Simulation summary

HSE06-D3(BJ)//r²SCAN+rVV10 run on amorphous SiO2 with 4.1 OH per nm², etch step (*O)3SiF + PF5(g) → (*O)2SiF2 + *OPF4 (PF5 breaking the Si-O back bond), at the Si that starts bonded to F at 1.58, O at 1.60, O at 1.61 and O at 1.63 Å, whose 1.60 Å bond breaks, 1.45 nm² cell (remark: one patch of a glass that a learned potential made; one site of one small amorphous model; the reference surface relaxed to a lower form; the surface is metastable, as it has a lower form) finished: theoretical electronic gap of the starting thin slab model, counting surface states = 7.36 eV, E_HOMO (slab, before reaction, vs. vacuum) = -9.27 eV, E_LUMO (slab, before reaction, vs. vacuum) = -1.91 eV, theoretical HOMO–LUMO gap of the thin slab at the transition state, including surface states = 7.21 eV, theoretical post-reaction thin-slab bandgap (products adsorbed, surface states included) = 7.45 eV
HSE06-D3(BJ)//r²SCAN+rVV10 run on Ge(100)-2×1 with the dangling bond of every dimer atom saturated by one H, etch step (*Ge)Ge(OH)3 + H2O(g) + NH3(g) → *GeH + Ge(OH)4(g) + NH3(g) (H2O breaking the last Ge-Ge back bond, with NH3 as the proton's relay; once the site has reacted with 2 H2O), 1.28 nm² cell (remark: its k-points omit Γ, so the gap may be too wide; may include the relief of strain in an etched pit) finished: theoretical gap between the highest occupied and lowest unoccupied levels of the thin slab, surface states included, after the step and loss of any gaseous product = 1.88 eV, vacuum-referenced energy of the slab's highest occupied state after reaction and desorption of any volatile product = -5.14 eV, E_LUMO of the reacted slab (E_vac = 0, any gas product removed) = -3.26 eV
HSE06-D3(BJ)//r²SCAN+rVV10 run on β-Si₃N₄(0001) with a mixed termination of 6.0 NH and 6.0 Cl per nm², etch step (*N)SiCl3 + HCl(g) → *NH + SiCl4(g) (HCl breaking the last Si-N back bond; once the site has reacted with 2 HCl), 1.50 nm² cell (remark: includes the strain of a crowded layer; one edge is a state of the slab's back) finished: theoretical electronic gap of the starting thin slab model, counting surface states = 5.02 eV, E_HOMO (slab, before reaction, vs. vacuum) = -7.13 eV, E_LUMO (slab, before reaction, vs. vacuum) = -2.11 eV, theoretical HOMO–LUMO gap of the thin slab at the transition state, including surface states = 5.03 eV, theoretical gap between the highest occupied and lowest unoccupied levels of the thin slab, surface states included, after the step and loss of any gaseous product = 5.00 eV, vacuum-referenced energy of the slab's highest occupied state after reaction and desorption of any volatile product = -6.90 eV